{"compound": "BiNbO4 (bismuth niobium oxide)", "space_group": "P-4m2, #115", "method": "DFT (PBEsol)", "remark": "doubtful", "effective mass of electrons [m_e]": 0.70}
{"compound": "half-Heusler HfNiSi", "method": "PET-OMat-S (machine-learned potential)", "remark": "without LO-TO splitting", "highest Γ-point phonon frequency [cm-1]": 306}
{"compound": "BaEuTi2O6 (barium europium titanium oxide)", "space_group": "P4/mmm, #123", "method": "DFT (PBEsol)", "cell parameter a [angstrom]": 5.568, "c-axis lattice parameter [angstrom]": 3.918, "volumetric mass density [g/cm^3]": 6.576, "mean NN distance [angstrom]": 2.124}
{"compound": "Ba2ZnBi2", "space_group": "Ibam", "system": "+1.5% biaxial strain in the (010) plane", "method": "DFT (PBE)", "remark": "doubtful: the gap is so narrow that the bands may be crossed or inverted", "calculated energy band gap [eV]": 0.10}